Computed values

| compound | space group | theory | result |
|---|---|---|---|
| MgZn3S2Se2 | R3m | HSE06 hybrid DFT | computed band gap 2.6 eV |
| Na2Se5 | C2/m | HSE06 hybrid DFT | unit cell dimension a 9.401 angstrom; cell length b 7.946 angstrom; unit-cell parameter c 5.121 angstrom; density 4.143 g cm⁻³; average nearest-neighbor distance 2.591 angstrom; conventional-cell β 112.5 ° |